[HSE06 ΔSCF on r²SCAN geometries] OZn, substitutional indium impurity at the zinc site, charge +1, atom: Zn with 4 O at 1.95 to 2.02 Å, 3.3 Å from the defect (remark: such values missed their lab check, which had only other elements): Zn 2p core-level binding energy shift from the defect-free crystal = 0.52 eV
[LAK ΔSCF on r²SCAN geometries] amorphous Ga-Zn-O with Ga:Zn = 1:1, Zn atom (neighbours O at 1.98, 2.04 and 2.09 Å; H at 1.68 Å; nearest metal Zn at 2.98 Å; 1.6 Å from the defect) at an O vacancy holding one H (charge +1; as H on metal; the missing O was bonded to 2 Ga and 2 Zn; nearest metals Zn at 1.6 Å, Zn at 1.9 Å, Ga at 3.1 Å, Zn at 3.1 Å and Ga at 3.2 Å) (remark: not checked against measurements; a learned potential made the glass; includes a lasting rearrangement of the glass; without the cell's charged background, about 0.2 eV higher per unit of positive charge): Zn 2p core-level shift (CLS) from the mean Zn binding energy in the pristine film = 0.28 eV
[HSE06 ΔSCF on r²SCAN geometries] amorphous InGaZnO_x (In/Ga/Zn molar ratio 2/1/3), Zn atom (neighbours O at 1.93, 1.93, 1.97 and 2.00 Å; nearest metal Zn at 2.82 Å; 3.79 Å from the defect) at interstitial H (charge +1; as a hydroxyl; nearest metals Zn at 2.3 Å, Zn at 2.4 Å, Ga at 2.5 Å, In at 2.9 Å and In at 2.9 Å) (remark: not checked against measurements; a learned potential made the glass; without the cell's charged background, about 0.2 eV higher per unit of positive charge): Zn 2p core-level shift (CLS) from the mean Zn binding energy in the pristine film = -0.03 eV
[LAK ΔSCF on r²SCAN geometries] amorphous InGaZnO_x (In/Ga/Zn molar ratio 5/1/3), Zn atom (neighbours O at 1.94, 2.02 and 2.03 Å; H at 1.65 Å; nearest metal Zn at 2.87 Å; 1.65 Å from the defect) at interstitial H (charge -1; as H on metal; nearest metals Zn at 1.7 Å, In at 1.8 Å, Zn at 2.6 Å, Zn at 3.1 Å and Ga at 3.2 Å) (remark: not checked against measurements; a learned potential made the glass; usually not the lowest form at this charge; without the cell's charged background, about 0.2 eV higher per unit of positive charge): Zn 2p core-level shift (CLS) from the mean Zn binding energy in the pristine film = -0.06 eV
[r²SCAN ΔSCF] GaInO4Zn (P2/m), substitutional mercury impurity at the gallium site, Ga and Zn ordered in rows, charge -1, atom: Zn with 5 O at 1.99 to 2.12 Å, 3.2 Å from the defect (remark: such values missed their lab check, which had only other elements): Zn 2p core-level binding energy shift from the defect-free crystal = -0.56 eV, initial-state Zn 2p binding-energy shift with respect to the pristine crystal = -0.56 eV, final-state term of the Zn 2p CLS (referenced to the defect-free bulk) = 0.00 eV
[r²SCAN ΔSCF] amorphous InGaZnO_x (In/Ga/Zn molar ratio 1/1/2), Zn atom (neighbours O at 1.85, 1.90 and 1.92 Å; nearest metal Zn at 2.72 Å; 1.73 Å from the defect) at an O vacancy (charge +2; the missing O was bonded to 2 In and 2 Zn; nearest metals Zn at 1.7 Å, In at 2.6 Å, Ga at 3.0 Å, Zn at 3.1 Å and Zn at 3.2 Å) (remark: not checked against measurements; a learned potential made the glass; includes a lasting rearrangement of the glass; without the cell's charged background, about 0.2 eV higher per unit of positive charge): Zn 2p core-level shift (CLS) from the mean Zn binding energy in the pristine film = 0.89 eV
[LAK ΔSCF on r²SCAN geometries] amorphous In-Zn-O with In:Zn = 1:5, Zn atom (with a share of the trapped electrons; neighbours O at 1.95, 1.99 and 2.02 Å; nearest metal Zn at 2.44 Å; 3.89 Å from the defect) at an O vacancy holding one H (charge -1; as H on metal; the missing O was bonded to 4 Zn; nearest metals Zn at 1.8 Å, Zn at 1.9 Å, Zn at 2.1 Å, Zn at 2.7 Å and Zn at 3.1 Å) (remark: not checked against measurements; a learned potential made the glass; it may ionize in a larger cell; metals trap two of the electrons, and in HSE06 such forms are almost never as stable as charge +1; without the cell's charged background, about 0.2 eV higher per unit of positive charge): Zn 2p core-level shift (CLS) from the mean Zn binding energy in the pristine film = -0.12 eV
[LAK ΔSCF on r²SCAN geometries] amorphous In-Zn-O with In:Zn = 1:1, Zn atom (with a share of the trapped electrons; neighbours O at 2.00, 2.03 and 2.24 Å; nearest metal Zn at 2.64 Å; 1.71 Å from the defect) at an O vacancy (charge 0; the missing O was bonded to 1 In and 3 Zn; nearest metals Zn at 1.5 Å, Zn at 1.7 Å, Zn at 1.7 Å, Zn at 2.7 Å and In at 3.0 Å) (remark: not checked against measurements; a learned potential made the glass; it may ionize in a larger cell; includes a lasting rearrangement of the glass): Zn 2p core-level shift (CLS) from the mean Zn binding energy in the pristine film = -0.17 eV
[r²SCAN ΔSCF] amorphous In-Ga-Zn oxide (In:Ga:Zn = 1:3:2), Zn atom (neighbours O at 2.01, 2.02, 2.06 and 2.23 Å; H at 1.78 Å; nearest metal In at 2.97 Å; 1.78 Å from the defect) at interstitial H (charge -1; as H on metal; nearest metals Zn at 1.8 Å, In at 1.9 Å, Ga at 2.7 Å, In at 3.2 Å and Ga at 3.2 Å) (remark: not checked against measurements; a learned potential made the glass; usually not the lowest form at this charge; without the cell's charged background, about 0.2 eV higher per unit of positive charge): Zn 2p core-level shift (CLS) from the mean Zn binding energy in the pristine film = -0.38 eV
[r²SCAN ΔSCF on HSE06 geometries] amorphous HfO2 on amorphous InGaZn4O7, Zn atom (bonded to 4 O at 1.97 to 2.01 Å; 0.3 Å into the amorphous HfO2 from the interface) in a stack (remark: atoms' shifts narrowly missed their lab check; one small model of the interface; includes this model's interface dipole): Zn 2p binding energy shift relative to the average inside the amorphous InGaZn4O7 = -0.20 eV
[HSE06 ΔSCF] HfO2 on In3GaZn2O8 (both amorphous), Zn atom (bonded to 4 O at 2.04 to 2.13 Å; 1.9 Å from the defect's centre; 1.6 Å into the amorphous In3GaZn2O8 from the interface) at an O vacancy (charge 0; 1.6 Å into the amorphous In3GaZn2O8 from the interface) in a stack (remark: atoms' shifts narrowly missed their lab check; one small model of the interface): Zn 2p CLS vs. the same atom with the defect absent = -0.18 eV
[LAK ΔSCF on r²SCAN geometries] amorphous InGaZnO_x (In/Ga/Zn molar ratio 2/1/1), Zn atom (neighbours O at 1.89, 1.96, 1.97 and 2.04 Å; nearest metal In at 3.05 Å), no defects, quench #7 (remark: not checked against measurements; a learned potential made the glass): Zn 2p core-level shift (CLS) from the mean Zn binding energy in the pristine film = -0.41 eV
[PBEsol ΔSCF on HSE06 geometries] amorphous Al2O3 on the (11-20) surface of ZnO, Zn atom (bonded to 4 O at 1.98 to 2.07 Å; 0.5 Å into the ZnO from the interface) in a stack (remark: atoms' shifts narrowly missed their lab check; one small model of the interface): Zn 2p core-electron binding energy shift (ΔCEBE), with the ZnO interior average set to zero = 0.34 eV, initial-state Zn 2p binding-energy shift with respect to the average line position in the ZnO interior = 0.11 eV, Zn 2p final-state shift vs. the mean BE inside the ZnO layer = 0.23 eV
[r²SCAN ΔSCF] amorphous In-Ga-Zn oxide (In:Ga:Zn = 5:1:6), Zn atom (with a share of the trapped electrons; neighbours O at 1.92, 2.03 and 2.11 Å; nearest metal In at 2.56 Å; 1.76 Å from the defect) at an O vacancy holding one H (charge -1; as H on metal; the missing O was bonded to 2 In and 2 Zn; nearest metals Zn at 1.8 Å, In at 2.0 Å, Zn at 2.3 Å, In at 2.7 Å and In at 3.7 Å) (remark: not checked against measurements; a learned potential made the glass; it may ionize in a larger cell; metals trap two of the electrons, and in HSE06 such forms are almost never as stable as charge +1; without the cell's charged background, about 0.2 eV higher per unit of positive charge): Zn 2p core-level shift (CLS) from the mean Zn binding energy in the pristine film = -0.18 eV
[r²SCAN ΔSCF] amorphous InGaZnO_x (In/Ga/Zn molar ratio 3/1/2), Zn atom (neighbours O at 1.86, 1.91 and 1.97 Å; nearest metal Zn at 2.72 Å; 2.33 Å from the defect) at an O vacancy (charge +2; the missing O was bonded to 1 In, 1 Ga and 2 Zn; nearest metals Zn at 2.0 Å, Zn at 2.3 Å, In at 2.6 Å, Ga at 2.6 Å and In at 3.3 Å) (remark: not checked against measurements; a learned potential made the glass; without the cell's charged background, about 0.2 eV higher per unit of positive charge): Zn 2p core-level shift (CLS) from the mean Zn binding energy in the pristine film = 0.95 eV
[r²SCAN ΔSCF] amorphous In-Zn-O with In:Zn = 2:1, Zn atom (neighbours O at 2.01, 2.03, 2.12 and 2.25 Å; H at 1.71 Å; nearest metal Zn at 2.88 Å; 1.71 Å from the defect) at an O vacancy holding two H (charge 0; as two H on metals; the missing O was bonded to 2 In and 2 Zn; nearest metals In at 2.1 Å, Zn at 2.2 Å, Zn at 2.3 Å, In at 2.3 Å and Zn at 3.3 Å) (remark: not checked against measurements; a learned potential made the glass): Zn 2p core-level shift (CLS) from the mean Zn binding energy in the pristine film = 0.03 eV
[HSE06 ΔSCF on r²SCAN geometries] amorphous InGaZnO_x (In/Ga/Zn molar ratio 4/2/3), Zn atom (with a share of the trapped electrons; neighbours O at 1.91, 1.91 and 2.11 Å; nearest metal In at 2.70 Å; 3.77 Å from the defect) at interstitial H (charge -1; as a hydroxyl; nearest metals In at 2.4 Å, In at 2.5 Å, Ga at 2.9 Å, Ga at 2.9 Å and In at 3.1 Å) (remark: not checked against measurements; a learned potential made the glass; it may ionize in a larger cell; metals trap two of the electrons, and in HSE06 such forms are almost never as stable as charge +1; includes a lasting rearrangement of the glass; without the cell's charged background, about 0.2 eV higher per unit of positive charge): Zn 2p core-level shift (CLS) from the mean Zn binding energy in the pristine film = -0.42 eV
[LAK ΔSCF on r²SCAN geometries] amorphous InGaZnO_x (In/Ga/Zn molar ratio 1/3/6), Zn atom (neighbours O at 1.94, 1.97, 1.99 and 2.02 Å; nearest metal Ga at 2.86 Å; 2.21 Å from the defect) at interstitial H (charge +1; as a hydroxyl; nearest metals Zn at 2.2 Å, Zn at 2.4 Å, Zn at 2.4 Å, Ga at 2.6 Å and Zn at 2.8 Å) (remark: not checked against measurements; a learned potential made the glass; includes a lasting rearrangement of the glass; without the cell's charged background, about 0.2 eV higher per unit of positive charge): Zn 2p core-level shift (CLS) from the mean Zn binding energy in the pristine film = 0.54 eV
[HSE06 ΔSCF on r²SCAN geometries] amorphous InGaZnO_x (In/Ga/Zn molar ratio 1/2/1), Zn atom (neighbours O at 1.91, 1.94, 2.06 and 2.10 Å; nearest metal Zn at 2.77 Å; 3.77 Å from the defect) at interstitial H (charge +1; as a hydroxyl; nearest metals Ga at 2.5 Å, Ga at 2.5 Å, In at 2.6 Å, Ga at 2.9 Å and Ga at 3.3 Å) (remark: not checked against measurements; a learned potential made the glass; without the cell's charged background, about 0.2 eV higher per unit of positive charge): Zn 2p core-level shift (CLS) from the mean Zn binding energy in the pristine film = 0.30 eV
[r²SCAN ΔSCF] amorphous In-Zn-O with In:Zn = 1:3, Zn atom (with a share of the trapped electrons; neighbours O at 1.98, 2.06 and 2.15 Å; nearest metal Zn at 2.44 Å; 1.75 Å from the defect) at an O vacancy holding one H (charge -1; as H on metal; the missing O was bonded to 4 Zn; nearest metals Zn at 1.3 Å, Zn at 1.7 Å, Zn at 1.7 Å, Zn at 2.8 Å and In at 3.3 Å) (remark: not checked against measurements; a learned potential made the glass; it may ionize in a larger cell; metals trap two of the electrons, and in HSE06 such forms are almost never as stable as charge +1; includes a lasting rearrangement of the glass; without the cell's charged background, about 0.2 eV higher per unit of positive charge): Zn 2p core-level shift (CLS) from the mean Zn binding energy in the pristine film = -0.31 eV
[r²SCAN ΔSCF on HSE06 geometries] Al2O3 on InGaZn4O7 (both amorphous), Zn atom (bonded to 3 O at 1.86 to 1.95 Å; 3.1 Å from the defect's centre; 1.6 Å into the amorphous InGaZn4O7 from the interface) at an O vacancy with 2 N in place of 2 O beside it (charge +3; spin moment 1 μB; 1.3 Å into the amorphous Al2O3 from the interface) in a stack (remark: atoms' shifts narrowly missed their lab check; one small model of the interface; the mean of any spin-split line; includes a wider rearrangement of the stack; atoms move off their sites): Zn 2p XPS peak shift toward higher binding energy from the average position inside the amorphous InGaZn4O7 before the defect is introduced = 1.24 eV
[LAK ΔSCF on r²SCAN geometries] amorphous InGaZnO_x (In/Ga/Zn molar ratio 1/1/4), Zn atom (neighbours O at 1.96, 1.98, 1.99 and 2.01 Å; nearest metal Zn at 2.89 Å; 2.5 Å from the defect) at interstitial H (charge +1; as a hydroxyl; nearest metals Zn at 2.3 Å, Zn at 2.5 Å, Zn at 2.5 Å, In at 2.6 Å and Ga at 2.7 Å) (remark: not checked against measurements; a learned potential made the glass; without the cell's charged background, about 0.2 eV higher per unit of positive charge): Zn 2p core-level shift (CLS) from the mean Zn binding energy in the pristine film = 0.37 eV
[r²SCAN ΔSCF] amorphous Ga-Zn oxide (Ga:Zn = 1:5), Zn atom (neighbours O at 1.92, 1.95, 1.95 and 2.18 Å; nearest metal Zn at 2.84 Å; 3.42 Å from the defect) at an O vacancy (charge +2; the missing O was bonded to 4 Zn; nearest metals Zn at 2.3 Å, Zn at 2.7 Å, Zn at 2.8 Å, Zn at 3.4 Å and Zn at 3.7 Å) (remark: not checked against measurements; a learned potential made the glass; without the cell's charged background, about 0.2 eV higher per unit of positive charge): Zn 2p core-level shift (CLS) from the mean Zn binding energy in the pristine film = -0.13 eV
[HSE06 ΔSCF on r²SCAN geometries] amorphous InGaZnO_x (In/Ga/Zn molar ratio 2/1/2), Zn atom (neighbours O at 1.94, 1.95 and 1.96 Å; H at 1.69 Å; nearest metal In at 2.90 Å; 1.69 Å from the defect) at an O vacancy holding one H (charge +1; as H on metal; the missing O was bonded to 3 In and 1 Zn; nearest metals Zn at 1.8 Å, In at 2.2 Å, In at 2.4 Å, In at 2.6 Å and In at 3.2 Å) (remark: not checked against measurements; a learned potential made the glass; without the cell's charged background, about 0.2 eV higher per unit of positive charge): Zn 2p core-level shift (CLS) from the mean Zn binding energy in the pristine film = 0.04 eV
[HSE06 ΔSCF on r²SCAN geometries] amorphous Ga-Zn oxide (Ga:Zn = 1:2), Zn atom (neighbours O at 1.92, 2.05, 2.10 and 2.12 Å; nearest metal Ga at 2.76 Å; 2.42 Å from the defect) at an O vacancy (charge +2; the missing O was bonded to 2 Ga and 2 Zn; nearest metals Ga at 2.1 Å, Zn at 2.4 Å, Zn at 2.8 Å, Ga at 3.0 Å and Zn at 3.4 Å) (remark: not checked against measurements; a learned potential made the glass; includes a lasting rearrangement of the glass; without the cell's charged background, about 0.2 eV higher per unit of positive charge): Zn 2p core-level shift (CLS) from the mean Zn binding energy in the pristine film = 0.60 eV
[HSE06 ΔSCF] Al2O3 on InGaZnO4 (both amorphous), Zn atom (bonded to 5 O at 1.97 to 2.28 Å; 6.8 Å into the amorphous InGaZnO4 from the interface) in a stack (remark: atoms' shifts narrowly missed their lab check; one small model of the interface): Zn 2p binding energy shift relative to the average inside the amorphous InGaZnO4 = -0.44 eV
[r²SCAN ΔSCF] amorphous In-Zn-O with In:Zn = 1:2, Zn atom (neighbours O at 1.94, 2.00 and 2.03 Å; H at 1.61 Å; nearest metal Zn at 2.71 Å; 1.61 Å from the defect) at an O vacancy holding one H (charge +1; as H on metal; the missing O was bonded to 1 In and 3 Zn; nearest metals Zn at 1.6 Å, Zn at 2.3 Å, In at 2.3 Å, Zn at 2.9 Å and Zn at 3.6 Å) (remark: not checked against measurements; a learned potential made the glass; includes a lasting rearrangement of the glass; without the cell's charged background, about 0.2 eV higher per unit of positive charge): Zn 2p core-level shift (CLS) from the mean Zn binding energy in the pristine film = 0.22 eV
[HSE06 ΔSCF on r²SCAN geometries] amorphous InGaZnO_x (In/Ga/Zn molar ratio 2/2/1), Zn atom (neighbours O at 1.93, 2.02, 2.10, 2.10 and 2.21 Å; nearest metal Zn at 2.67 Å), no defects, quench #4 (remark: not checked against measurements; a learned potential made the glass): Zn 2p core-level shift (CLS) from the mean Zn binding energy in the pristine film = -0.08 eV
[r²SCAN ΔSCF on HSE06 geometries] HfO2 on InGa3Zn2O8 (both amorphous), Zn atom (bonded to 4 O at 1.88 to 2.13 Å; 2.2 Å from the defect's centre; 4.3 Å into the amorphous InGa3Zn2O8 from the interface) at an O vacancy (charge +2; 2.5 Å into the amorphous InGa3Zn2O8 from the interface) in a stack (remark: atoms' shifts narrowly missed their lab check; one small model of the interface; includes a wider rearrangement of the stack): Zn 2p XPS peak shift toward higher binding energy from the average position inside the amorphous InGa3Zn2O8 before the defect is introduced = 1.04 eV
[LAK ΔSCF on r²SCAN geometries] amorphous Ga-Zn oxide (Ga:Zn = 5:1), Zn atom (neighbours O at 2.01, 2.01 and 2.15 Å; H at 1.68 Å; nearest metal Ga at 3.06 Å; 1.68 Å from the defect) at interstitial H (charge -1; as H on metal; nearest metals Zn at 1.7 Å, Ga at 1.7 Å, Zn at 3.1 Å, Ga at 3.2 Å and Zn at 3.2 Å) (remark: not checked against measurements; a learned potential made the glass; usually not the lowest form at this charge; includes a lasting rearrangement of the glass; without the cell's charged background, about 0.2 eV higher per unit of positive charge): Zn 2p core-level shift (CLS) from the mean Zn binding energy in the pristine film = 0.63 eV
[LAK ΔSCF on r²SCAN geometries] amorphous In-Ga-Zn oxide (In:Ga:Zn = 3:1:1), Zn atom (neighbours O at 1.89, 1.95 and 1.99 Å; H at 1.76 Å; nearest metal Zn at 2.77 Å; 1.76 Å from the defect) at an O vacancy holding one H (charge -1; as H on metal; the missing O was bonded to 2 In and 1 Zn; nearest metals In at 1.6 Å, In at 2.1 Å, In at 2.2 Å, Zn at 2.6 Å and Zn at 3.1 Å) (remark: not checked against measurements; a learned potential made the glass; it may ionize in a larger cell; metals trap two of the electrons, and in HSE06 such forms are almost never as stable as charge +1; without the cell's charged background, about 0.2 eV higher per unit of positive charge): Zn 2p core-level shift (CLS) from the mean Zn binding energy in the pristine film = 0.86 eV
[PBEsol ΔSCF on r²SCAN geometries] Si, substitutional boron next to substitutional zinc, charge -1, atom: Zn with 3 Si at 2.33 Å and 1 B at 2.98 Å, part of the defect (remark: such values missed their lab check, which had only other elements; one k-point can split like atoms by about 0.3 eV; less sure, as charge may have moved towards the hole): Zn 2p binding energy minus that of zinc substituting for silicon in charge state -2 = 0.68 eV